DFT results

DFT-PBE run on ordered Ba₀.₅Sr₀.₅NbO₃ in Fm3̄m, neutral oxygen self-interstitial, supercell of 30 atoms finished: mean density of states in a window of roughly ±0.4 eV centred on EF = 0.220 states/eV per atom
r²SCAN+rVV10 run on WNbS₃Te in P3m1 (remark: doubtful) finished: mean density of states in a window of roughly ±0.4 eV centred on EF = 0.456 states/eV per atom
DFT-PBE run on Ag₆InSn intermetallic in Pmm2 finished: mean density of states in a window of roughly ±0.4 eV centred on EF = 0.308 states/eV per atom
DFT-PBE run on ScCd₃ intermetallic in P6₃/mmc, substitutional lutetium on the scandium site, 1 out of 6 finished: mean density of states in a window of roughly ±0.4 eV centred on EF = 0.557 states/eV per atom
DFT (LDA) run on vanadium cobalt nickel silicide (VCoNiSi₃) in R3m, neutral missing vanadium atom (4-fold site), supercell of 36 atoms finished: mean density of states in a window of roughly ±0.4 eV centred on EF = 0.349 states/eV per atom
rev-vdW-DF2 run on cubic ZrC, substitutional oxygen on the carbon site, 1 out of 16 finished: mean density of states in a window of roughly ±0.4 eV centred on EF = 0.186 states/eV per atom
DFT-PBEsol run on Sc2Ge4InGaTe10 in P3m1 finished: mean density of states in a window of roughly ±0.4 eV centred on EF = 0.331 states/eV per atom
optB88-vdW run on cobalt nickel silicide (CoNi₃Si₈) in Cmmm, substitutional silver on the nickel site (site 1 of 2), 1 out of 6 finished: mean density of states in a window of roughly ±0.4 eV centred on EF = 0.294 states/eV per atom
DFT (r2SCAN) run on ordered HfS₀.₅Se₀.₅Te in Cm, neutral tellurium self-interstitial, supercell of 36 atoms finished: mean density of states in a window of roughly ±0.4 eV centred on EF = 0.125 states/eV per atom
DFT-PBE run on tin germanide (SnGe₅) in P3m1, substitutional gallium on the tin site, 1 out of 4 finished: mean density of states in a window of roughly ±0.4 eV centred on EF = 0.120 states/eV per atom
PBE+D3(BJ) run on molybdenum vanadium sulfide (Mo₃VS₈) in Imm2 (remark: doubtful) finished: mean density of states in a window of roughly ±0.4 eV centred on EF = 0.243 states/eV per atom
DFT-PBEsol run on HfNbCN in R3m finished: mean density of states in a window of roughly ±0.4 eV centred on EF = 0.316 states/eV per atom